First-principles data

rev-vdW-DF2 gives the transition-state structure for O diffusing into the Rh(100) slab (the most weakly bound atom of an adsorbed layer of 10.4 O atoms/nm² (6 per cell), with the others left on the surface, between its most stable site on the surface and that up to 2.15 Å deep) (remark: the layer reconstructs the surface, and other reconstructions may be lower) a maximum displacement d_max of any host atom in response to all O in the supercell of 1.56 angstrom and a lattice distortion energy of the host per cell, induced by all O atoms together of 2.39 eV.
rev-vdW-DF2 gives subsurface interstitial H under the Si-terminated tetragonal MoSi2(112) surface (the most weakly bound atom of an adsorbed layer of 9.7 H atoms/nm² (8 per cell), with the others left on the surface, most stable site up to 2.15 Å deep) a maximum displacement d_max of any host atom in response to all H in the supercell of 0.59 angstrom and a lattice distortion energy of the host per cell, induced by all H atoms together of 0.75 eV.
rev-vdW-DF2 predicts that the transition state for diffusion of H into the stepped Ru(10-15) surface (1.0 H atoms/nm², between its most stable site on the surface and that up to 2.15 Å deep) has a Δr_max (host atoms) of 0.19 angstrom and a lattice distortion energy of the host of 0.33 eV.